Computed values

Within r²SCAN, the 12 non-hydroxyl O atoms (those within 4 Å of the defect) at interstitial H (charge +1; as a hydroxyl; nearest metals Ga at 2.3 Å, Ga at 2.5 Å, Ga at 2.5 Å, Ga at 2.9 Å and Zn at 3.0 Å) in In-Ga-Zn oxide (amorphous, 2:3:1 metal atomic ratio) (remark: not checked against measurements; a learned potential made the glass; includes a lasting rearrangement of the glass; without the cell's charged background, about 0.2 eV higher per unit of positive charge) is found to have a mean initial-state chemical shift in O 1s binding energy with respect to the same sites in the defect-free host of 0.18 eV.
Within r²SCAN, the 12 O atoms (those within 4 Å of the defect) at interstitial H (charge -1; as H on metal; nearest metals In at 1.8 Å, In at 2.2 Å, In at 2.8 Å, Ga at 3.6 Å and In at 3.6 Å) in amorphous In-Ga-Zn oxide (In:Ga:Zn = 3:1:1) (remark: not checked against measurements; a learned potential made the glass; the structure isn't a minimum in HSE06; usually not the lowest form at this charge; includes a lasting rearrangement of the glass; without the cell's charged background, about 0.2 eV higher per unit of positive charge) is found to have a mean initial-state chemical shift in O 1s binding energy with respect to the same sites in the defect-free host of 0.00 eV.
Within r²SCAN, the 102 O atoms in a-InZnO (In:Zn = 5:1) (undefected host, quenched structure no. 7) (remark: not checked against measurements; a learned potential made the glass) is found to have a mean O 1s core-level binding-energy shift in the initial-state approximation for the 6 sites coordinated by 2 In and 1 Zn, referenced to the mean of all O sites of -0.20 eV, a mean O 1s core-level binding-energy shift in the initial-state approximation for the 8 sites coordinated by 2 In and 2 Zn, referenced to the mean of all O sites of 0.18 eV, an O 1s XPS binding energy shift from the all-O average (initial-state approximation, mean of the 22 sites coordinated to 3 In) of -0.22 eV, a mean O 1s core-level binding-energy shift in the initial-state approximation for the 26 sites coordinated by 3 In and 1 Zn, referenced to the mean of all O sites of -0.02 eV and an O 1s XPS binding energy shift from the all-O average (initial-state approximation, mean of the 38 sites coordinated to 4 In) of 0.15 eV.
Within r²SCAN, the 12 O atoms (those within 4 Å of the defect) at interstitial H (charge -1; as H on metal; nearest metals In at 1.8 Å, Ga at 2.3 Å, In at 2.9 Å, In at 2.9 Å and In at 3.7 Å) in amorphous In-Ga-Zn oxide (In:Ga:Zn = 10:1:1) (remark: not checked against measurements; a learned potential made the glass; usually not the lowest form at this charge; without the cell's charged background, about 0.2 eV higher per unit of positive charge) is found to have a mean initial-state chemical shift in O 1s binding energy with respect to the same sites in the defect-free host of -0.18 eV.
Within r²SCAN, the 11 non-hydroxyl O atoms (those within 4 Å of the defect) at interstitial H (charge +1; as a hydroxyl; nearest metals Ga at 2.3 Å, Ga at 2.4 Å, Ga at 2.7 Å, Ga at 2.9 Å and Ga at 3.1 Å) in a-GaZnO (Ga:Zn = 5:1) (remark: not checked against measurements; a learned potential made the glass; without the cell's charged background, about 0.2 eV higher per unit of positive charge) is found to have a mean initial-state chemical shift in O 1s binding energy with respect to the same sites in the defect-free host of 0.00 eV.
Within r²SCAN, the 11 O atoms (those within 4 Å of the defect) at an O vacancy (charge +2; the missing O was bonded to 2 In and 2 Zn; nearest metals In at 2.4 Å, In at 2.5 Å, Zn at 2.6 Å, Zn at 2.6 Å and Zn at 3.4 Å) in amorphous In-Zn oxide (In:Zn = 1:5) (remark: not checked against measurements; a learned potential made the glass; without the cell's charged background, about 0.2 eV higher per unit of positive charge) is found to have a mean initial-state chemical shift in O 1s binding energy with respect to the same sites in the defect-free host of 0.11 eV.
The 11 O atoms (those within 4 Å of the defect) at an O vacancy holding one H (charge -1; as H on metal; the missing O was bonded to 2 Ga and 1 Zn; nearest metals Ga at 1.7 Å, Zn at 1.9 Å, Ga at 2.5 Å, Zn at 3.2 Å and Ga at 3.3 Å) in In-Ga-Zn oxide (amorphous, 1:3:6 metal atomic ratio) was studied in r²SCAN (remark: not checked against measurements; a learned potential made the glass; it may ionize in a larger cell; metals trap two of the electrons, and in HSE06 such forms are almost never as stable as charge +1; without the cell's charged background, about 0.2 eV higher per unit of positive charge), where its mean initial-state chemical shift in O 1s binding energy with respect to the same sites in the defect-free host equals -0.17 eV.
The 12 non-hydroxyl O atoms (those within 4 Å of the defect) at interstitial H (charge -1; as a hydroxyl; nearest metals Ga at 2.3 Å, Ga at 2.6 Å, In at 2.6 Å, In at 2.9 Å and Ga at 3.1 Å) in a-InGaO (In:Ga = 1:1) was studied in r²SCAN (remark: not checked against measurements; a learned potential made the glass; metals trap two of the electrons, and in HSE06 such forms are almost never as stable as charge +1; includes a lasting rearrangement of the glass; without the cell's charged background, about 0.2 eV higher per unit of positive charge), where its mean initial-state chemical shift in O 1s binding energy with respect to the same sites in the defect-free host equals 0.04 eV.
The 11 non-hydroxyl O atoms (those within 4 Å of the defect) at interstitial H (charge -1; as a hydroxyl; nearest metals In at 2.6 Å, In at 2.6 Å, In at 2.7 Å, In at 2.7 Å and In at 3.1 Å) in a-InGaO (In:Ga = 3:1) was studied in r²SCAN (remark: not checked against measurements; a learned potential made the glass; metals trap two of the electrons, and in HSE06 such forms are almost never as stable as charge +1; includes a lasting rearrangement of the glass; without the cell's charged background, about 0.2 eV higher per unit of positive charge), where its mean initial-state chemical shift in O 1s binding energy with respect to the same sites in the defect-free host equals -0.02 eV.
The 11 O atoms (those within 4 Å of the defect) at an O vacancy (charge +2; the missing O was bonded to 2 Ga and 1 Zn; nearest metals Ga at 2.1 Å, Ga at 2.4 Å, Ga at 2.8 Å, Ga at 3.0 Å and Zn at 3.2 Å) in In-Ga-Zn oxide (amorphous, 1:4:1 metal atomic ratio) was studied in r²SCAN (remark: not checked against measurements; a learned potential made the glass; without the cell's charged background, about 0.2 eV higher per unit of positive charge), where its mean initial-state chemical shift in O 1s binding energy with respect to the same sites in the defect-free host equals 0.30 eV.
The 14 O atoms (those within 4 Å of the defect) at an O vacancy with one H 2.1 Å away (charge -1; as H on metal; the missing O was bonded to 1 Ga and 2 Zn; the metals nearest to the vacant site are Ga at 1.4 Å, Zn at 1.7 Å, Zn at 1.7 Å, Zn at 2.9 Å and Ga at 3.2 Å) in amorphous Ga-Zn oxide (Ga:Zn = 1:5) was studied in r²SCAN (remark: not checked against measurements; a learned potential made the glass; metals trap two of the electrons, and in HSE06 such forms are almost never as stable as charge +1; without the cell's charged background, about 0.2 eV higher per unit of positive charge), where its mean initial-state chemical shift in O 1s binding energy with respect to the same sites in the defect-free host equals -0.17 eV.
Within r²SCAN, the 9 non-hydroxyl O atoms (those within 4 Å of the defect) at interstitial H (charge -1; as a hydroxyl; nearest metals Zn at 2.6 Å, In at 2.7 Å, In at 3.0 Å, In at 3.1 Å and In at 3.1 Å) in amorphous In-Ga-Zn oxide (In:Ga:Zn = 2:1:1) (remark: not checked against measurements; a learned potential made the glass; metals trap two of the electrons, and in HSE06 such forms are almost never as stable as charge +1; includes a lasting rearrangement of the glass; without the cell's charged background, about 0.2 eV higher per unit of positive charge) is found to have a mean initial-state chemical shift in O 1s binding energy with respect to the same sites in the defect-free host of -0.11 eV.
The 12 non-hydroxyl O atoms (those within 4 Å of the defect) at interstitial H (charge -1; as a hydroxyl; nearest metals Ga at 2.3 Å, Ga at 2.4 Å, In at 2.8 Å, In at 2.8 Å and Zn at 2.9 Å) in In-Ga-Zn oxide (amorphous, 1:1:2 metal atomic ratio) was studied in r²SCAN (remark: not checked against measurements; a learned potential made the glass; it may ionize in a larger cell; metals trap two of the electrons, and in HSE06 such forms are almost never as stable as charge +1; includes a lasting rearrangement of the glass; without the cell's charged background, about 0.2 eV higher per unit of positive charge), where its mean initial-state chemical shift in O 1s binding energy with respect to the same sites in the defect-free host equals -0.05 eV.
The 12 non-hydroxyl O atoms (those within 4 Å of the defect) at interstitial H (charge +1; as a hydroxyl; nearest metals Ga at 2.4 Å, Zn at 2.5 Å, Zn at 2.6 Å, Ga at 2.8 Å and Ga at 3.1 Å) in a-GaZnO (Ga:Zn = 2:1) was studied in r²SCAN (remark: not checked against measurements; a learned potential made the glass; without the cell's charged background, about 0.2 eV higher per unit of positive charge), where its mean initial-state chemical shift in O 1s binding energy with respect to the same sites in the defect-free host equals 0.24 eV.
Within r²SCAN, the 10 non-hydroxyl O atoms (those within 4 Å of the defect) at interstitial H (charge -1; as a hydroxyl; nearest metals Zn at 2.4 Å, In at 2.5 Å, Zn at 2.8 Å, Zn at 2.8 Å and Zn at 2.9 Å) in a-InZnO (In:Zn = 2:1) (remark: not checked against measurements; a learned potential made the glass; it may ionize in a larger cell; metals trap two of the electrons, and in HSE06 such forms are almost never as stable as charge +1; includes a lasting rearrangement of the glass; without the cell's charged background, about 0.2 eV higher per unit of positive charge) is found to have a mean initial-state chemical shift in O 1s binding energy with respect to the same sites in the defect-free host of -0.08 eV.
Within r²SCAN, the 11 O atoms (those within 4 Å of the defect) at interstitial H (charge -1; as H on metal; nearest metals Zn at 1.7 Å, In at 2.0 Å, Zn at 2.8 Å, In at 3.3 Å and Zn at 3.4 Å) in In-Ga-Zn oxide (amorphous, 1:1:4 metal atomic ratio) (remark: not checked against measurements; a learned potential made the glass; usually not the lowest form at this charge; without the cell's charged background, about 0.2 eV higher per unit of positive charge) is found to have a mean initial-state chemical shift in O 1s binding energy with respect to the same sites in the defect-free host of -0.15 eV.
The 90 O atoms in a-InZnO (In:Zn = 1:1) (undefected host, quenched structure no. 6) was studied in r²SCAN (remark: not checked against measurements; a learned potential made the glass), where its mean O 1s core-level binding-energy shift in the initial-state approximation for the 3 sites coordinated by 1 In and 2 Zn, referenced to the mean of all O sites equals -0.39 eV and its mean O 1s core-level binding-energy shift in the initial-state approximation for the 16 sites coordinated by 1 In and 3 Zn, referenced to the mean of all O sites equals 0.05 eV.
The 13 O atoms (those within 4 Å of the defect) at an O vacancy (charge 0; the missing O was bonded to 3 In; nearest metals In at 1.5 Å, In at 2.2 Å, In at 2.6 Å, In at 3.5 Å and Zn at 3.5 Å) in amorphous In-Ga-Zn oxide (In:Ga:Zn = 5:1:6) was studied in r²SCAN (remark: not checked against measurements; a learned potential made the glass; includes a lasting rearrangement of the glass), where its mean initial-state chemical shift in O 1s binding energy with respect to the same sites in the defect-free host equals 0.09 eV.
Within r²SCAN, the 13 O atoms (those within 4 Å of the defect) at an O vacancy holding one H (charge -1; as H on metal; the missing O was bonded to 1 Ga and 2 Zn; nearest metals Zn at 1.4 Å, Ga at 1.6 Å, Zn at 2.3 Å, Zn at 3.2 Å and Zn at 3.3 Å) in a-GaZnO (Ga:Zn = 1:2) (remark: not checked against measurements; a learned potential made the glass; metals trap two of the electrons, and in HSE06 such forms are almost never as stable as charge +1; without the cell's charged background, about 0.2 eV higher per unit of positive charge) is found to have a mean initial-state chemical shift in O 1s binding energy with respect to the same sites in the defect-free host of -0.03 eV.
The 21 non-hydroxyl O atoms (those within 4 Å of the defect) at an O vacancy holding two H (charge +2; as one H on metal and a hydroxyl; the missing O was bonded to 2 Ga and 1 Zn; nearest metals Ga at 1.7 Å, Ga at 1.9 Å, Zn at 2.3 Å, Zn at 2.7 Å and Ga at 3.4 Å) in amorphous Ga-Zn oxide (Ga:Zn = 1:1) was studied in r²SCAN (remark: not checked against measurements; a learned potential made the glass; without the cell's charged background, about 0.2 eV higher per unit of positive charge), where its mean initial-state chemical shift in O 1s binding energy with respect to the same sites in the defect-free host equals 0.17 eV.
Within r²SCAN, the 19 O atoms (those within 4 Å of the defect) at an O vacancy with one H 3.7 Å away (charge +1; as H on metal; the missing O was bonded to 3 In and 2 Zn; the metals nearest to the vacant site are Zn at 2.2 Å, In at 2.2 Å, In at 2.3 Å, In at 2.5 Å and Zn at 2.5 Å) in In-Ga-Zn oxide (amorphous, 2:1:3 metal atomic ratio) (remark: not checked against measurements; a learned potential made the glass; without the cell's charged background, about 0.2 eV higher per unit of positive charge) is found to have a mean initial-state chemical shift in O 1s binding energy with respect to the same sites in the defect-free host of 0.01 eV.
The 15 O atoms (those within 4 Å of the defect) at an O vacancy holding one H (charge -1; as H on metal; the missing O was bonded to 2 In and 2 Ga; nearest metals Ga at 1.6 Å, Ga at 1.7 Å, In at 2.5 Å, In at 2.9 Å and In at 3.5 Å) in In-Ga-Zn oxide (amorphous, 3:2:1 metal atomic ratio) was studied in r²SCAN (remark: not checked against measurements; a learned potential made the glass; metals trap two of the electrons, and in HSE06 such forms are almost never as stable as charge +1; includes a lasting rearrangement of the glass; without the cell's charged background, about 0.2 eV higher per unit of positive charge), where its mean initial-state chemical shift in O 1s binding energy with respect to the same sites in the defect-free host equals 0.06 eV.
The 12 O atoms (those within 4 Å of the defect) at an O vacancy holding one H (charge -1; as H on metal; the missing O was bonded to 3 In; nearest metals In at 1.4 Å, In at 2.2 Å, In at 2.6 Å, In at 3.6 Å and Ga at 3.8 Å) in In-Ga-Zn oxide (amorphous, 4:1:1 metal atomic ratio) was studied in r²SCAN (remark: not checked against measurements; a learned potential made the glass; metals trap two of the electrons, and in HSE06 such forms are almost never as stable as charge +1; includes a lasting rearrangement of the glass; without the cell's charged background, about 0.2 eV higher per unit of positive charge), where its mean initial-state chemical shift in O 1s binding energy with respect to the same sites in the defect-free host equals -0.07 eV.
The 12 O atoms (those within 4 Å of the defect) at an O vacancy (charge +2; the missing O was bonded to 1 In and 2 Ga; nearest metals In at 2.3 Å, Ga at 2.5 Å, Ga at 2.9 Å, Ga at 3.1 Å and Ga at 3.3 Å) in a-InGaO (In:Ga = 1:5) was studied in r²SCAN (remark: not checked against measurements; a learned potential made the glass; includes a lasting rearrangement of the glass; without the cell's charged background, about 0.2 eV higher per unit of positive charge), where its mean initial-state chemical shift in O 1s binding energy with respect to the same sites in the defect-free host equals -0.11 eV.